At the RPBE//rev-vdW-DF2 level, the reaction Sc(acac)* + H* → Sc* + Hacac* on Al/Sc-terminated Al3Sc(111) (Hacac: acetylacetone (enol), acac: acetylacetonate) (remark: this method puts whole depositions too far uphill) shows a reaction energy E_rxn, non-interacting separate adsorbates of 3.14 eV.

At the ωB97X-D3(BJ) level, gaseous Zr(CF3)(OMe)3 (name: trimethoxo(trifluoromethyl)zirconium) shows a Zr–C distance (center to ligand) of 2.328 Å, a Zr–O distance (center to ligand) of 1.912 Å, a C-Zr-O bond angle of 105 degrees and a ∠O–Zr–O of 114 degrees.

At the PBE0-D3(BJ)/SMD//B3LYP-D4 with 12 explicit outer waters level, the aqueous equilibrium [CoF5(H2O)]²⁻ ⇌ [CoF5(OH)]³⁻ + H⁺ (remark: the same calculation in ωB97M-V/SMD missed its lab check; the method's mean absolute error on like measurements is 2.2 log units; a species may have a lower form) shows an acidity constant pK_a at 25 °C of 2.0.

According to RPBE//rev-vdW-DF2, COH on the (10-11) surface of ruthenium (remark: the same calculation in rev-vdW-DF2 missed its lab check) has a formation energy taking CH4(g), H2O(g) and H2(g) as reference states of 1.16 eV.

At the PBEsol (partly with r2SCAN force constants) + T-matrix and Boltzmann transport level, Si-site Au (AuSi) in zinc blende SiC (charge state 0, 3 unpaired spins, defect concentration 1e20 cm⁻³) (remark: the same calculation in r2SCAN missed its lab check; leaves out scattering by the defect's spin or reorientation; from a small supercell, whose images affect the defect strongly) shows a κL reduction at 300 K of 67 % and an increase in thermal resistivity at 300 K of 4.1 m K/kW.

At the DD-RSH-CAM level, interstitial Zn (Zn_i) in rutile TiO2 (remark: a lower state may be missing; a further charge may be stable; this method missed its lab check) shows a maximum stable charge state, q_max of 2 e and a minimum stable charge state of 0.00 e.

According to RPBE//rev-vdW-DF2, the decomposition of chemisorbed or physisorbed AlHI2 to surface-bound AlI2 and H on Al/Co-terminated CoAl(110) (remark: an adsorbate has partly split; only an estimate, as no saddle converged) has a forward activation barrier from the adsorbed reactant of 0.02 eV.

At the CCSD(T)//ωB97X-D3(BJ) level, the gas-phase dissociation SiCl3(NH2) → SiCl2(NH2) + Cl (remark: not checked against measurements) shows a BDE at 0 K of 4.77 eV.

According to HSE06 on r2SCAN+rVV10 geometries, (Mg, Zr)-codoped w-GaN with Mg on 25% and Zr on 25% of cation sites (cell relaxed to zero stress, single Ga24Mg12Zr12N48 SQS, lowest-energy polarization inversion path found with no imposed uniformity, 48 f.u.) has a calculated E_gap (at the transition state) of 2.67 eV.

At the scalar-relativistic ωB97M-V level, an isolated F⁰–Bi⁰ atom pair (lowest electronic state found, classical scattering, repulsive part of the potential, vs. center-of-mass energy) (remark: not checked against measurements) shows a transport cross section at 100 eV of 3.56 Å², a transport cross section at 300 eV of 2.18 Å², a transport cross section at 1000 eV of 1.11 Å² and a transport cross section at 3000 eV of 0.542 Å².

According to ωB97M-V without VV10//ωB97X-D3(BJ), gaseous SnMe3(CF3) (name: trimethyl(trifluoromethyl)tin) (remark: not checked against measurements) has a static isotropic electronic polarizability α_iso of 13.8 Å^3.

According to B2GP-PLYP-D3(BJ)//ωB97X-D3(BJ), gaseous ZnMe(OiPr) (name: isopropoxo(methyl)zinc) (remark: not checked against measurements; the ion is at best metastable) has an EA_ad of -0.23 eV and a vertical detachment energy of the anion of 0.89 eV.

According to r2SCAN+rVV10, SiHMe3 adsorbed on chlorinated monoclinic HfO2(-111), with 2.3 terminal Cl and 6.9 bridging Cl per nm² (coverage 0.76 per nm², intact) has an adsorption-induced deformation energy of the surface of 0.02 eV, an adsorbate contribution to the deformation energy of 0.01 eV, an adsorbate-surface interaction energy relative to the deformed fragments of -0.42 eV and a ΔEc,nl on adsorption (nonlocal dispersion term) of -0.28 eV.

At the detailed balance with unit sticking on optB88-vdW//rev-vdW-DF2 level, NH3 on the (111) surface of iridium (remark: the same calculation in rev-vdW-DF2 missed its lab check on binding energies) shows a log10(kd/s⁻¹) for desorption at 200 °C of 3.1, a log10(kd/s⁻¹) for desorption at 300 °C of 5.2 and a log10(kd/s⁻¹) for desorption at 400 °C of 6.7.

According to HSE06 on r2SCAN geometries, a Ga atom (bonded to 4 O; 3.70 Å from the defect) at interstitial H (charge -1; as H on metal; nearest metals Ga at 1.7 Å, Zn at 1.8 Å, Ga at 3.1 Å, In at 3.4 Å and In at 3.5 Å) in a-InGaZnO4 (low density, 4.75 g/cc) (remark: such values missed their lab check; a learned potential made the glass; usually not the lowest form at this charge) has a ⁷¹Ga quadrupole coupling constant (C_Q) of -16.9 MHz.

At the DD-PBE0 on HSE06 geometries level, O on N's site next to a vacancy of N in β-Si3N4 (P63/m) (charge +1, spin 1/2, on the N site with 3 Si at a mean 1.73 Å and the N site with 3 Si at a mean 1.74 Å, about Cs symmetry, nucleus: Si with 3 N at 1.72 to 1.75 Å, 2.71 Å from the atom with the most spin) (remark: this charge is never the stable one) shows a Voronoi atomic spin population ρ of 0.171 electrons.

According to optB88-vdW//rev-vdW-DF2, Al(CH3)BrCl_ads → Al(CH3)Cl_ads + Br_ads on aluminum-terminated Al3Ta(110) (remark: the same calculation in rev-vdW-DF2 missed its lab check) has a forward activation barrier from the adsorbed reactant of 0.41 eV and an ETS relative to the gas-phase reactant of -1.62 eV.

At the r2SCAN+rVV10//rev-vdW-DF2 level, MoI adsorbed on Mo(110) precovered with 6.2 O per nm² (1.12 nm² cell) (remark: the same calculation in rev-vdW-DF2 missed its lab check on clean surfaces) shows a formation energy relative to Mo(s), HI(g) and H2(g) of -0.31 eV.

At the RPBE//r2SCAN+rVV10 level, the reaction Al* + 3 CH3OH(g) → Al vacancy holding 3 H + Al(OCH3)3(g) at a top Al atom (originally bonded to 3 O) on Al2O3(0001) (α phase, bare surface) (1.37 nm² surface cell) (remark: r2SCAN+rVV10 missed its lab check on which materials etch) shows an overall reaction energy, normalised to the number of atoms removed of -0.19 eV.

According to transition-state theory on r2SCAN+rVV10 with PBEsol's prefactor, one adsorbed Pt atom at a B-type step (triangular, {111}-like step face) on Pt(111) (remark: this method missed its lab check on barriers; the slab's magnetism may be an artefact) has a Γ_hop per path for step descent at 25 °C of 0.27 s⁻¹, a Γ_hop per path for step descent at 100 °C of 100 s⁻¹, a Γ_hop per path for step descent at 250 °C of 93000 s⁻¹ and a Γ_hop per path for step descent at 400 °C of 4e+06 s⁻¹.

According to DD-PBE0, O_i in a-Ga2O3 (where at net charge 0 the defect is a peroxide dumbbell, its two O ends bound to Ga at 1.95/1.97 Å and 1.91/2.03 Å respectively) (remark: a learned potential made the glass; not checked against measurements, and a related check on crystals missed; a single hole may be bound too weakly; one site in one model) has a (0/1−) acceptor level below the conduction band of 1.82 eV, a (1−/2−) double acceptor level below the conduction band of 2.39 eV, a (0/1−) acceptor level above the valence band of 3.05 eV and a (1−/2−) double acceptor level above the valence band of 2.48 eV.

At the r²SCAN level, an O vacancy near the interface of amorphous Al2O3 on amorphous InGaZnO4 (5.1 Å into the amorphous Al2O3 from interface 1, at a site bonded to 4 Al) (remark: one site in one model; one charge is only metastable; a nearby site is lower; a lower state of another sort isn't counted; a lower structure may be missing; the same calculation in HSE06 missed its lab check) shows a (+2/+1) charge transition level above the a-InGaZnO4 VBM of 2.64 eV and a (+2/0) charge transition level above the a-InGaZnO4 VBM of 2.57 eV.

According to HSE06, a pair made of Si-site B and Si-site As (BSi–AsSi) in alpha-quartz SiO2 (charge +1, spin 1/2, about C1 symmetry, nucleus: O with 1 B at 1.49 Å and 1 Si at 1.70 Å, with the most spin) (remark: HSE06, which gave the structure, may spread the hole too far) has an oxygen-17 hyperfine interaction tensor eigenvalue closest to zero of 43.4 MHz, a ¹⁷O HFC principal value Aii (second largest in magnitude) of 43.5 MHz, an oxygen-17 hyperfine interaction tensor eigenvalue farthest from zero of -230 MHz and a core-polarization contribution to the ¹⁷O isotropic hyperfine coupling constant of 76.4 MHz.

According to ωB97M(2)//PBE0-D3(BJ), the gas-phase reaction [Ti(OH)4]2 → 2 Ti(OH)4 (remark: not checked against measurements) has a 298 K dissociation enthalpy of 91.1 kJ mol⁻¹.

According to r2SCAN+rVV10, a free-standing (101) slab of polar orthorhombic (Pca21) Hf0.5Zr0.5O2 with 8 cation layers (P ∥ c, alternating Hf/Zr planes, 1 × (OH⁻ on the P+ face, H⁺ on the P− face) adsorbed per 37 Å²) (remark: the same calculation in HSE06 missed its lab check; sensitive to the arrangement of H; the k-mesh can miss a band edge) has an ionisation potential from the bulk valence band maximum at the positively polarised face of 6.28 eV and an ionisation energy I from bulk Ev at the surface with negative bound charge of 6.13 eV.

At the HSE06 + Boltzmann transport with a constant relaxation time level, SrMg2Pd (Cmcm) (r2SCAN structure, axes a < c < b) (remark: the same calculation in r2SCAN missed its lab check on Hall coefficients for a constant mean free path; a component's sign depends on the scattering that is assumed; so anisotropic that a polycrystal's value can lie far from the mean) shows an initial slope dρ_H/dB of the ordinary Hall resistivity for B ∥ a at 295 K (negative if electron-like) of -1.87 ×10⁻¹⁰ m³/C, an ordinary Hall effect (OHE) coefficient in a weak b-axis magnetic field at 295 K (negative for electrons) of 0.157 ×10⁻¹⁰ m³/C, a weak-field ordinary Hall constant at 295 K for a c-axis field (positive if hole-like) of 0.706 ×10⁻¹⁰ m³/C and a directional mean of the ordinary Hall coefficient for ωcτ ≪ 1 at 295 K (RH < 0 for electrons) of -0.335 ×10⁻¹⁰ m³/C.

According to transition-state theory on HSE06-D3(BJ)//r2SCAN+rVV10, the reaction C2H5O* → C2H4 + O* + H* at a full inhibitor layer of ethanol (bound by EtOH + OH* → C2H5O* + H2O; 4.7 per nm²) on amorphous Ta2O5 with 4.7 OH per nm² (1.27 nm² cell) (remark: r2SCAN+rVV10 missed its lab check on layers' densities and losses; one patch of a glass that a learned potential made; the loss may only thin the layer; the slab has a lower form) has a log₁₀ of the net reaction rate per surface site (s⁻¹) at 150 °C, side reactions ignored of -12.1, a log₁₀ of the net reaction rate per surface site (s⁻¹) at 250 °C, side reactions ignored of -7.4, a log₁₀ of the net reaction rate per surface site (s⁻¹) at 350 °C, side reactions ignored of -4.2 and a log₁₀ of the net reaction rate per surface site (s⁻¹) at 450 °C, side reactions ignored of -1.8.

At the transition-state theory on PBE0-D3(BJ) level, the gas-phase reaction BH2(nPr) → BH + C3H8 (remark: not checked against measurements) shows a common logarithm of the unimolecular rate coefficient in the high-pressure limit (s⁻¹), 200 °C of -29.3, a common logarithm of the unimolecular rate coefficient in the high-pressure limit (s⁻¹), 300 °C of -21.9 and a common logarithm of the unimolecular rate coefficient in the high-pressure limit (s⁻¹), 400 °C of -16.6.

According to ωB97X-D3(BJ), gaseous BOI⁺ (doublet, cation of: iodooxoboron) has a Hirshfeld charge of the boron atom of 0.36 e, a Hirshfeld charge of the oxygen atom of -0.20 e, a Hirshfeld charge of the iodine atom of 0.84 e, a B Hirshfeld spin population of -0.03, an O Hirshfeld spin population of 0.16 and an I Hirshfeld spin population of 0.87.

According to ωB97X-D3(BJ), gaseous Ir(PF3)2⁻ (singlet, anion of: bis(trifluorophosphine)iridium) has an Ir–P distance (center to ligand) of 2.089 Å and a ∠P–Ir–P of 121 degrees.

At the PBEsol on rescaled r2SCAN geometries level, an unsupported (010) film with a thickness of 0.18 nm, made of PtSi (Pnma, #62) (1-atom-thick layer) (remark: this method missed its lab check on elements' work functions; as cut, the layer is separate chains rather than a bonded sheet; partly reconstructed from the ideal cut) shows a work function Φ of 4.97 eV.

At the RPBE on rescaled r2SCAN geometries level, O trapped at a vacancy of Ru in RuSi (Pm-3m) (remark: not checked against measurements) shows a log10 of the vacancy concentration per host atom required to trap 50% of the O at 100 °C of -33.2, a log10 of the vacancy concentration per host atom required to trap 50% of the O at 400 °C of -18.6 and a log10 of the vacancy concentration per host atom required to trap 50% of the O at 800 °C of -11.9.